DFT results

We ran rev-vdW-DF2//r2SCAN+rVV10 on the reaction Al* + 3 F* + Al(CH3)3(g) → Al vacancy + AlF2(CH3)(g) + AlF(CH3)2(g) at a top Al atom (originally bonded to 3 O and 3 F) on fluorinated α-Al2O3(0001), with 15.3 F per nm² (1.37 nm² cell) (remark: r2SCAN+rVV10 missed its lab check on which materials etch) and found that its overall reaction energy per atom removed is 3.57 eV.
When a Ga atom (bonded to 5 O at 1.88 to 2.08 Å) in amorphous indium gallium zinc oxide with an atomic ratio of In:Ga:Zn = 1:2:1 (quenched sample no. 4, free of defects) is calculated with HSE06 on r2SCAN geometries (remark: such values missed their lab check; a learned potential made the glass), the quadrupole coupling C_Q of ⁷¹Ga is 10.9 MHz.
When a shorted capacitor of tetragonal (P4mm) PbZr0.5Ti0.5O3 (001) between Cu(001) electrodes (17 cation planes thick, ending in (Zr,Ti)O2, ordered alloy, fcc Cu strained to fit the film, abrupt single-domain model) is calculated with r2SCAN+rVV10 (remark: the same calculation in HSE06 missed its lab check), the electron barrier (interface that the polarization points away from) is 1.40 eV, the electron barrier (interface that the polarization points toward) is 0.32 eV, the hole barrier (interface that the polarization points away from) is 1.41 eV and the hole barrier (interface that the polarization points toward) is 2.50 eV.
When the reaction Ru(chd)* + O* → Ru* + cyclo[CH(O)CH2CH2CHCHCH]* on Ru(10-15) (chd: 1,3-cyclohexadiene) is calculated with RPBE//rev-vdW-DF2 (remark: the barrier may be too low, as DFT didn't follow the whole path; the barrier may be far too high, as the path may not begin at the reactant's lowest pose; only an estimate, as no saddle converged; the top lies below the separated reactants or products), the activation barrier from the separately adsorbed reactants is 1.52 eV.
We ran ωB97M-V//ωB97X-D3(BJ) on gaseous Ga(CF3)2 (name: bis(trifluoromethyl)gallium) and found that its Ga 4p share of the orbital emptied by vertical ionization is 36 %, its Ga 4s share of the orbital emptied by vertical ionization is 26 %, its F 2p share of the orbital emptied by vertical ionization is 11 %, its C 2p share of the orbital emptied by vertical ionization is 10 %, its C 2s share of the orbital emptied by vertical ionization is 7 % and its share of the orbital emptied by vertical ionization that lies outside the free atoms' occupied shells is 9 %.
When a vacuum-separated ZrO2 (010) slab containing 6 cation planes and constructed from the non-centrosymmetric orthorhombic structure (space group Pca2_1) (polar direction c, strained +3% along both in-plane directions, no surface passivation) is calculated with r2SCAN on r2SCAN+rVV10 geometries (remark: not checked against measurements; it may have no barrier to the lower form; only metastable), the surface energy (mean of both faces, relative to the equally strained crystal) is 1.7 J/m², the energy relative to the bulk monoclinic (P21/c) phase without strain is 612.4 meV per cation and the magnitude of the difference between its faces' vacuum levels is 0.00 eV.
When a Ga atom (bonded to 4 O; 2.52 Å from the defect) at an O vacancy (charge +2; the missing O was bonded to 2 In, 1 Ga and 1 Zn; nearest metals Zn at 1.8 Å, Ga at 2.5 Å, In at 2.6 Å, In at 2.7 Å and Zn at 3.5 Å) in amorphous indium gallium zinc oxide with an atomic ratio of In:Ga:Zn = 4:2:3 is calculated with r2SCAN (remark: such values missed their lab check; a learned potential made the glass; the structure isn't a minimum in HSE06), the quadrupole coupling C_Q of ⁷¹Ga is 19.9 MHz and the field-gradient asymmetry η is 0.20.
We ran r2SCAN with semicore states on a Zn atom (bonded to 4 O at 1.86 to 2.05 Å) in amorphous indium gallium zinc oxide with an atomic ratio of In:Ga:Zn = 3:1:2 (quenched sample no. 5, free of defects) (remark: such values missed their lab check; a learned potential made the glass) and found that its quadrupole coupling C_Q of ⁶⁷Zn is -26.4 MHz.
We ran ωB97M-V//ωB97X-D3(BJ) on gaseous Si(O)MeCl (name: chloro(methyl)oxosilicon) and found that its O 2p share of the orbital emptied by vertical ionization is 83 %, its Cl 3p share of the orbital emptied by vertical ionization is 6 %, its C 2p share of the orbital emptied by vertical ionization is 4 % and its root-mean-square radius of the orbital emptied by vertical ionization is 1.3 Å.
When an adlayer of atomic N on Mo/Si-terminated tetragonal MoSi2(110) (1.25 nm² cell) is calculated with optB88-vdW//rev-vdW-DF2 (remark: not checked against measurements; the surface itself rearranges; may be far too high, as forms that rebuild the surface were set aside), the mean formation energy per adsorbate (12.0 per nm², against N2(g)) is -0.56 eV, the mean formation energy per adsorbate (13.6 per nm², against N2(g)) is -0.47 eV and the mean formation energy per adsorbate (16.8 per nm², against N2(g)) is -0.22 eV.
When gaseous AsCl2 (name: arsenic dichloride) is calculated with ωB97M-V without VV10//ωB97X-D3(BJ), the dipole moment is 1.67 D.
We ran HSE06-D3(BJ)//r2SCAN+rVV10 on the reaction O-H* + SiPh(OMe)3 → O-SiPh(OMe)2* + MeOH (SiPh(OMe)3 = trimethoxy(phenyl)silane) on amorphous HfO2 surface bearing 6.7 OH groups per nm² (A = 1.19 nm² per cell) (remark: not checked against measurements; one patch of a glass that a learned potential made) and found that its reaction energy (from the separated reactants to the adsorbed products) is -1.54 eV, its reaction energy (from the separated reactants to the separated products) is -0.93 eV and its desorption energy of the gaseous product is 0.62 eV.
When the aqueous reaction HF + SiH2Br(SiH3) → HBr + SiH2F(SiH3) (undissociated molecules at 1 mol/L in pure water, no explicit solvent) is calculated with PBE0-D3(BJ)/SMD//B3LYP-D4 (remark: checked against only a few measurements; the continuum hydrates HF too weakly), the Gibbs energy of reaction at 25 °C is -10.6 kJ/mol.
When 4H-SiC:Ga (P63mc, 1.56% of C sites, [Ga] = 7.6×10²⁰ cm⁻³) (periodic neutral impurity centers of 3m symmetry, hexagonal site with a first shell of 4 Si, pristine r2SCAN lattice vectors, non-SOC calculation) is calculated with LAK on r2SCAN geometries (remark: not checked against measurements; another form is close in energy, and other methods may prefer it), the share of the conduction band edge on Ga is 1.8 % and the spin splitting of the conduction band edge (minority minus majority) is 0.007 eV.
We ran r2SCAN-D4//ωB97X-D3(BJ) on the gas-phase dissociative ionization e⁻ + SnH2(NMe2) → SnH(NMe2)⁺ + H + 2 e⁻ (remark: not checked against measurements) and found that its thermochemical threshold energy at 0 K is 9.20 eV.
We ran rev-vdW-DF2 on Zr_W in free-standing monolayer 2H-WS2 and found that its most stable charge with Fermi level in mid gap is -1 e.
We ran r2SCAN on Al-terminated C15 Al2Ca(111) with a flat, clean surface (surface termination: first layer 1.73 Å above second layer ((Ca)), primitive in-plane cell) (remark: not checked against measurements) and found that its fraction of electrons reflected into another band is 0.29.
When the isolated neutral Ar–Zn diatomic system (lowest unrestricted SCF solution located) is calculated with scalar-relativistic r2SCAN, the expectation value of S² (0.5 Å apart) is 2.01, the expectation value of S² (0.6 Å apart) is 2.00, the expectation value of S² (0.7 Å apart) is 0.00, the expectation value of S² (0.8 Å apart) is 0.00, the expectation value of S² (0.9 Å apart) is 0.00 and the expectation value of S² (1 Å apart) is 0.00.
When the model's 7 O atoms bonded to two Al and one Ge in the amorphous Al2O3 in a stack of Al2O3 film on the Ge(001) substrate is calculated with PBEsol on HSE06 geometries (remark: atoms' shifts narrowly missed their lab check; one small model of the interface), the mean initial-state O 1s binding-energy shift (relative to the mean line inside the amorphous Al2O3) is 0.69 eV, the lowest initial-state O 1s binding-energy shift (relative to the mean line inside the amorphous Al2O3) is -0.18 eV and the highest initial-state O 1s binding-energy shift (relative to the mean line inside the amorphous Al2O3) is 1.22 eV.
We ran HSE06 on r2SCAN geometries on an O atom (bonded to 1 In, 1 Ga and 2 Zn; 3.05 Å from the defect) at interstitial H (charge -1; as H on metal; nearest metals Zn at 1.7 Å, Zn at 1.7 Å, In at 2.8 Å, Ga at 3.0 Å and Zn at 3.4 Å) in amorphous indium gallium zinc oxide with an atomic ratio of In:Ga:Zn = 1:1:4 (remark: such values missed their lab check; a learned potential made the glass; usually not the lowest form at this charge) and found that its quadrupole coupling C_Q of ¹⁷O is 2.02 MHz.
When indium-doped AlN, rocksalt phase, doping level 41.7% of cation sites (fully relaxed Al28In20N48 supercell, one special quasi-random structure) is calculated with r2SCAN+rVV10 (remark: not checked against measurements), the lattice constant a is 4.343 Å.
When the gas-phase dissociation LaHEt2⁺ (rearranged) → LaHEt⁺ + C2H5 is calculated with ωB97M-V//ωB97X-D3(BJ) (remark: not checked against measurements), the dissociation energy at 0 K is 0.84 eV.
When the gas-phase reaction MnCp(CO)2(PF3) → MnCp(CO)2 + PF3 is calculated with a collision-limit estimate on r2SCAN-D4//PBE0-D3(BJ) (remark: not checked against measurements; a ground state's spin is unsure), the log10 of an upper bound on the high-pressure rate constant in s⁻¹ (200 °C) is -3.8, the log10 of an upper bound on the high-pressure rate constant in s⁻¹ (300 °C) is 0.5 and the log10 of an upper bound on the high-pressure rate constant in s⁻¹ (400 °C) is 3.4.
We ran r2SCAN with HSE06 band edges on a substitutional Re impurity at the In site in indium gallium zinc oxide (R3m, #160) (atoms exchanged with reservoirs of the pure elements) (remark: not checked against measurements) and found that its formation energy with Fermi level in mid gap is 0.64 eV and its most stable charge with Fermi level in mid gap is 1 e.